First-principles data

B11 TiCu (biaxial ε$_∥$ = +2.4%, (100) plane) was studied in r²SCAN (remark: without LO-TO splitting), where its highest zone-center phonon equals 301 cm⁻¹.

ordered In$_{0.4}$Al$_{0.6}$P [Imm2, #44] was studied in PET-MAD-S 1.6 (machine-learned potential), where its shear modulus (Hill average) equals 39.08 GPa, its Young's modulus (Hill average) equals 99.49 GPa, its Poisson's ratio (Hill average) equals 0.273, its Vickers hardness (empirical estimate) equals 5.901 GPa, its longitudinal speed of sound in a polycrystal equals 6.026 km/s and its transverse speed of sound in a polycrystal equals 3.368 km/s.

NaLiRaSnSe4 [I-4] (+2.4% uniaxial strain along [001]) was studied in r²SCAN, where its energy relative to the unstrained cell equals 1.481 meV/atom and its uniaxial stress, positive in tension equals 0.651 GPa.

Within PBEsol, CaAl2Bi2 [R-3m] is found to have a lowest optical phonon at the zone centre (negative if imaginary) of 49.88 cm⁻¹.

Cr2Zn [I4/mmm] (on the lattice of Cr2Al) was studied in PBEsol, where its lowest optical phonon at the zone centre (negative if imaginary) equals -61.58 cm⁻¹.

Co$_2$Pt$_2$IrAl [P4mm, #99] was studied in TPSS, where its density of states within about 0.2 eV of the Fermi level equals 0.991 states/eV per atom, its spin polarisation near the Fermi level equals -46.73 % and its largest spin moment on one atom equals 1.932 μB.

Within PBEsol+DMFT, LaCo2Al2B [P4/mmm] is found to have a largest lasting moment of a d shell in the paramagnet of 0.348 μB, a largest instantaneous moment of a d shell of 1.411 μB and a mass enhancement of the quasiparticles of 1.528.

Within PET-OMat-S (machine-learned potential), ordered Al₀.₅In₀.₅GaNAs [Pm] (under biaxial strain of +3% in the (001) plane) is found to have a volume of 18.6 Å³ per atom.

Sn$_3$S$_2$Se [Cmcm, #63] (constrained to the Pb$_3$S$_2$Se lattice) was studied in r²SCAN, where its mean distance to the nearest neighbour equals 2.651 Å and its mean distance from the Sn site to its 6 nearest neighbours equals 3.032 Å.

Within PBEsol+DMFT, WTaPd$_4$ [P4/mmm, #123] is found to have a largest lasting moment of a d shell in the paramagnet of 0.015 μB, a largest instantaneous moment of a d shell of 0.773 μB and a mass enhancement of the quasiparticles of 1.022.

Within HSE06, Na$_2$TlBiIBr$_5$ [P1, #1] is found to have a computed band gap of 3.43 eV.

anatase TiO2 [I41/amd] (+3% shear strain between [001] and [100]) was studied in GFN1-xTB (tight binding), where its energy relative to the unstrained cell equals 1.159 meV/atom and its shear stress equals 1.298 GPa.

Within SCAN, ordered In$_{0.5}$Ga$_{0.5}$P [R3m, #160] (constrained to the InGaAs$_2$ lattice) is found to have a computed band gap of 0.44 eV. When unstrained In0.5Ga0.5P (alloy, F-43m) is measured, the band gap is 1.9 eV (298 K, direct, random alloy (disordered Ga/In)).

Within PET-OMat-S (machine-learned potential), PbZn$_3$S$_2$Te$_2$ [R3m, #160] (remark: without LO-TO splitting) is found to have a highest zone-center phonon of 282 cm⁻¹.

Within MACE-MPA-0+D3(BJ) (machine-learned potential), AsSI (arsenic sulfoiodide) [P2$_1$/m, #11] is found to have a volume of 28.4 Å³ per atom.

In2Ge [C2/m] was studied in PBEsol, where its formation energy equals 0.09 eV per atom.

Within PBEsol, ordered Sc$_{0.5}$In$_{0.5}$N [Cmmm, #65] is found to have a bulk modulus of 194 GPa.

ZrNbAs [P4/nmm, #129] was studied in PET-OMAD-S (machine-learned potential) (remark: doubtful: the cell is unstable against strain in DFT), where its elastic constant C44 equals 53.03 GPa and its Poisson's ratio (Hill average) equals 0.377.

Within r²SCAN, YAl$_2$GaN$_4$ [Pm, #6] (remark: without LO-TO splitting) is found to have a highest zone-center phonon of 754 cm⁻¹.

Ir$_4$Ni [I4/m, #87] was studied in r²SCAN, where its lattice constant a equals 5.987 Å, its lattice constant c equals 3.781 Å, its density equals 20.28 g/cm³, its mean distance to the nearest neighbour equals 2.661 Å and its mean distance from Ir to its 12 nearest neighbours equals 2.677 Å.

Within r²SCAN, MgBeSe2 [P-4m2] is found to have a computed band gap of 3.31 eV.

Within r²SCAN, Al2Se5 [I4/m] is found to have a volume of 25.2 Å³ per atom.

Within HSE06, Y$_3$Ag$_4$InTe$_8$ [C2/m, #12] is found to have a computed band gap of 0.41 eV.

Within r2SCAN+rVV10, orthorhombic germanium(II) sulfide [Pnma, #62] (under +4.5% shear between [010] and [100]) (remark: without LO-TO splitting) is found to have a highest zone-center phonon of 338 cm⁻¹.

KAsF6 [R-3] was studied in PBEsol, where its lowest optical phonon at the zone centre (negative if imaginary) equals 21.00 cm⁻¹, its mean electronic relative permittivity equals 1.994, its long-wavelength refractive index (mean over directions) equals 1.412 and its birefringence (extraordinary less ordinary index) equals 0.015.

Ta$_2$Al$_5$Co [Cmmm, #65] was studied in LAK (remark: not the ground state), where its density of states within about 0.4 eV of the Fermi level equals 0.429 states/eV per atom, its spin polarisation near the Fermi level equals -32.57 % and its largest spin moment on one atom equals 2.208 μB.

Within r²SCAN, TiNi$_2$ [Cmcm, #63] (uniaxial strain ε = +1% along [010]) (remark: without LO-TO splitting) is found to have a highest zone-center phonon of 285 cm⁻¹.

Within PET-OMat-S (machine-learned potential), CoCrN2 [P63mc] is found to have a lowest optical phonon at the zone centre (negative if imaginary) of 76.72 cm⁻¹.

Ni$_2$CuAl$_3$ [Cmmm, #65] (at 5 gigapascals) was studied in PBEsol, where its volume equals 11.7 Å³ per atom.

Ag$_2$HgGeTe$_4$ [I-4, #82] (biaxial ε$_∥$ = -0.75%, (001) plane) was studied in r²SCAN, where its lattice constant a equals 6.373 Å, its lattice constant c equals 12.68 Å, its density equals 6.445 g/cm³, its mean distance to the nearest neighbour equals 2.690 Å, its shortest distance from Ge to its first shell of neighbours equals 2.624 Å and its longest distance from Ge to its first shell of neighbours equals 2.624 Å.

Within HSE06, K$_2$Li$_2$SSe [P4mm, #99] is found to have a computed band gap of 3.94 eV.

In2GaN3 [P-3m1] (+0.75% uniaxial strain along [0001]) was studied in TASK (remark: doubtful: the run may have ended in a false, metastable or unconverged electronic or spin state), where its computed band gap equals 1.33 eV.